Compound & Space group & Method & Electron mean free path λ (300 K) [nm] \\
\hline
tetragonal InNi$_{4}$PPd & #123 & phonons alone in PBEsol, at 300 K & 21.8 \\
cubic BeLiPt$_{2}$ & #225 & phonons alone in PBEsol, at 300 K & 40.3 \\
B2 PdCu & Pm-3m & phonons alone in r2SCAN, at 300 K & 34.7 \\
AcAlSi2 & P-3m1 & phonons alone in PBEsol, at 300 K & 10.0 \\